Simulation summary

According to HSE, TlV(SO4)2 in R-3 has a calculated minimum direct band gap of 3.48 eV and a calculated E$_{g}$^SOC of 3.32 eV.
According to HSE, Ag1 F4 H3 in R$\bar{3}$c has a calculated minimum direct band gap of 4.75 eV, a calculated E$_{g}$^SOC of 4.58 eV and a calculated E$_{g}$^dir (with SOC) of 4.58 eV.
According to HSE, B13 C2 Li1 in Imma has a calculated minimum direct band gap of 3.71 eV and a calculated E$_{g}$^SOC of 3.39 eV.
At the HSE level, ordered Mg$_{0.75}$Hg$_{0.25}$S in Pmn2$_{1}$ shows a calculated minimum direct band gap of 3.22 eV, a calculated E$_{g}$^SOC of 3.21 eV and a calculated E$_{g}$^dir (with SOC) of 3.21 eV.
According to GW (G0W0 from r2SCAN), Bi1 Nb1 O6 Ti1 in P1 has a calculated minimum direct band gap of 4.18 eV, a QP renormalization factor Z$_{VBM}$ of 0.76, a Z$_{CBM}$ of 0.76, a calculated E$_{g}$^SOC of 3.88 eV and a calculated E$_{g}$^dir (with SOC) of 4.07 eV.
According to r2SCAN+rVV10, SrCaCuO2Br2 in I4mm has a calculated minimum direct band gap of 1.16 eV.
At the HSE level, Ag2 Hg1 S1 Se3 Si1 in Cm shows a calculated minimum direct band gap of 1.28 eV, a calculated E$_{g}$^SOC of 1.20 eV and a calculated E$_{g}$^dir (with SOC) of 1.25 eV.
At the HSE level, F6 Na4 Sr1 in R$\bar{3}$c shows a calculated minimum direct band gap of 6.86 eV and a calculated E$_{g}$^SOC of 6.84 eV.